Within r²SCAN, In3CrO6 (Ia-3) is found to have a density of 6.66 g/cm³, an energy above competing phases of 37 meV/atom and a cohesive energy of 4.73 eV/atom.
Within G0W0 from r²SCAN, MgO₆Sr₂Te (#12) is found to have a calculated band gap by G0W0 of 5.74 eV.
Within r²SCAN, the SnTa₂W(111) surface (#131) is found to have a surface energy of 2.47 J/m2.
the BaCaTe₄(102) surface (#125) was studied in r²SCAN+rVV10, where its surface energy equals 0.55 J/m2.